Simulation summary

Compound, Space group, Functional, Optical dielectric constant, Lattice contribution to the permittivity ε_latt, Optical refractive index, n_max − n_min, R (below Eg), Electronic dipole polarizability [Å³ per formula unit]
ScPtF6, P-1, r2SCAN and HSE06, 2.64, 4.18, 1.62, 0.089, 0.057, 9.34
Cu3TaSe3S, R3m, r2SCAN, 6.40, 0.27, 2.53, 0.020, 0.188, 27.3
BeSrF4, P21/c, r2SCAN, 2.10, 5.17, 1.45, 0.010, 0.034, 4.73
WCuBa2O6, I4/mmm, r2SCAN and HSE06, 4.56, 18.3, 2.13, 0.118, 0.131, 17.5